- NbS₃TeW (P3m1, #156): rev-vdW-DF2 (remark: doubtful) density of states N(E) averaged over approximately EF ± 0.4 eV 0.481 states/eV per atom
- HfNbO₆Sr₂ (P4/mmm, #123): GGA-PBEsol density of states N(E) averaged over approximately EF ± 0.4 eV 0.200 states/eV per atom
- niobium subcarbide (Nb₂C) (P3̄m1, #164), N_C, -1% equibiaxial strain parallel to (0001), N doping level 11.1%: AM05 density of states N(E) averaged over approximately EF ± 0.4 eV 0.463 states/eV per atom
- S₃TaTeW (P3m1, #156), neutral W_S (site 2 of 3), 24-atom host supercell: optB88-vdW density of states N(E) averaged over approximately EF ± 0.4 eV 0.412 states/eV per atom
- GeNi₄PtSi₂Ti₄ (Pm, #6): r2SCAN meta-GGA (remark: doubtful: the average over energy may be far from the value at the Fermi level itself, and can even change the other way) density of states N(E) averaged over approximately EF ± 0.4 eV 0.642 states/eV per atom
- InSc₂ (P6₃/mmc, #194), neutral V_Sc (14-fold site), 36-atom host supercell: GGA-PBE density of states N(E) averaged over approximately EF ± 0.4 eV 1.096 states/eV per atom
- Heusler LiAg2In (Fm-3m), Lu substituting for Ag, 1 in 16: GGA-PBE density of states N(E) averaged over approximately EF ± 0.4 eV 0.340 states/eV per atom
- TaMoS2Se2 (P-6m2), Cl substituting for S, under -3% of biaxial strain in the (0001) plane (on the ordered crystal's own axes), 1 in 8: rev-vdW-DF2 density of states N(E) averaged over approximately EF ± 0.4 eV 0.621 states/eV per atom
- face-centered cubic palladium: r2SCAN meta-GGA (remark: doubtful: the average over energy may be far from the value at the Fermi level itself, and can even change the other way) density of states N(E) averaged over approximately EF ± 0.4 eV 1.511 states/eV per atom
- TiMoC (P3m1): GGA-PBE density of states N(E) averaged over approximately EF ± 0.4 eV 0.614 states/eV per atom
- HfN₄Zr₃ (R3̄m, #166), neutral V_Hf, 32-atom host supercell: r2SCAN+rVV10 density of states N(E) averaged over approximately EF ± 0.4 eV 0.274 states/eV per atom
- GeSi₂Sn (P3m1, #156), Bi_Ge, 1-in-9 replacement: GGA-PBE density of states N(E) averaged over approximately EF ± 0.4 eV 0.177 states/eV per atom
- copper gallium selenide (CuGaSe₂) (P3m1, #156), Zn_Ga, 1-in-9 replacement: PBE+D3(BJ) density of states N(E) averaged over approximately EF ± 0.4 eV 0.170 states/eV per atom
- Al₃Co₂Ni (P3̄m1, #164), neutral V_Ni, 36-atom host supercell: r2SCAN+rVV10 density of states N(E) averaged over approximately EF ± 0.4 eV 0.370 states/eV per atom, electron spin polarization in an energy window around EF 14.41 %, largest atomic spin magnetic moment 0.881 μ_B
- CNNbTi (I4̄m2, #119): GGA-PBEsol density of states N(E) averaged over approximately EF ± 0.4 eV 0.347 states/eV per atom, formation energy referenced to the P4/mmm phases of NbTiN₂ and NbTiC₂ -29.48 meV per atom
- Nb₂S₅Se₃W₂ (P3m1, #156): DFT-LDA (remark: doubtful) density of states N(E) averaged over approximately EF ± 0.4 eV 0.378 states/eV per atom
- CHf₄N₃ (Pm3̄m, #221): DFT-LDA density of states N(E) averaged over approximately EF ± 0.4 eV 0.249 states/eV per atom, formation energy referenced to the Fm3̄m phases of HfN and HfC -43.45 meV per atom
- O₈SnW₃ (Immm, #71): r2SCAN meta-GGA density of states N(E) averaged over approximately EF ± 0.4 eV 0.419 states/eV per atom, highest Gamma-point phonon wavenumber of the calculated cell 824.8 cm-1
- Hf₅N₅O₂ (C2/m, #12): GGA-PBE density of states N(E) averaged over approximately EF ± 0.4 eV 0.110 states/eV per atom
- CHf₂Sn MAX phase, neutral V_Hf, 32-atom host supercell: PW91 (remark: doubtful) density of states N(E) averaged over approximately EF ± 0.4 eV 0.310 states/eV per atom
- Ge₂SiSn (P6₃mc, #186), Nb_Sn, +0.8% biaxial strain in the (0001) plane (indexed on the ordered cell), 25% Nb doping: r2SCAN meta-GGA density of states N(E) averaged over approximately EF ± 0.4 eV 0.232 states/eV per atom
- AgMgY (P6̄2m, #189): AM05 density of states N(E) averaged over approximately EF ± 0.4 eV 0.874 states/eV per atom
- Ga₂NP (P3m1, #156), S_N, -2% equibiaxial strain parallel to (0001), S doping level 25%: GGA-PBE density of states N(E) averaged over approximately EF ± 0.4 eV 0.132 states/eV per atom
- HfS₂Te₂Zr (Pm, #6), neutral V_Hf (site 2 of 2), 24-atom host supercell: DFT-LDA density of states N(E) averaged over approximately EF ± 0.4 eV 0.318 states/eV per atom
- CsCl-type CaHg: r2SCAN meta-GGA density of states N(E) averaged over approximately EF ± 0.4 eV 0.538 states/eV per atom
- CHf₅N₅Ta (P3m1, #156), neutral Cᵢ, 36-atom host supercell: GGA-PBEsol density of states N(E) averaged over approximately EF ± 0.4 eV 0.264 states/eV per atom
- Ag₃NO₄ (P4̄3n, #218): GGA-PBE (remark: doubtful) density of states N(E) averaged over approximately EF ± 0.4 eV 0.065 states/eV per atom
- Cd₂Co₃N₂Ni₃ (Pmmm, #47), O_N (next to 4 Co and 2 Ni), 25% O doping: revPBE density of states N(E) averaged over approximately EF ± 0.4 eV 0.823 states/eV per atom, electron spin polarization in an energy window around EF -52.85 %, total magnetic moment per cell 7.506 μ_B, largest atomic spin magnetic moment 1.146 μ_B
- GeNi₆Si₅ (Pm, #6): r2SCAN meta-GGA density of states N(E) averaged over approximately EF ± 0.4 eV 0.274 states/eV per atom
- AsPTa₂ (Imm2, #44): GGA-PBE density of states N(E) averaged over approximately EF ± 0.4 eV 0.203 states/eV per atom, Voigt–Reuss–Hill shear modulus 106.7 GPa, VRH Young's modulus 269.5 GPa
- CoCu₃Ni₂Rh₂ (Fmm2, #42): GGA-PBEsol density of states N(E) averaged over approximately EF ± 0.4 eV 1.246 states/eV per atom, electron spin polarization in an energy window around EF -36.20 %, largest atomic spin magnetic moment 1.688 μ_B
- alpha-iron(III) oxide (R3̄c, #167), P_O, 16.7% P doping: r2SCAN+rVV10 density of states N(E) averaged over approximately EF ± 0.4 eV 0.400 states/eV per atom, electron spin polarization in an energy window around EF -55.30 %, total magnetic moment per cell 9.018 μ_B, largest atomic spin magnetic moment 3.435 μ_B